r2SCAN meta-GGA predicts that triclinic Hf₃Zr₃C (hafnium zirconium carbide) in P1, No. 1 has a density of states within about 0.4 eV of the Fermi level of 0.796 states/eV per atom, a highest zone-centre vibration of the computed cell of 556.0 cm⁻¹ and an energy of mixing from Hf6C and Zr6C in the P-31m structure of 2.445 meV/atom.
DFT (PBEsol) predicts that monoclinic Pd₂GaAl₂ intermetallic in C2/m, No. 12 has a density of states within about 0.4 eV of the Fermi level of 0.244 states/eV per atom.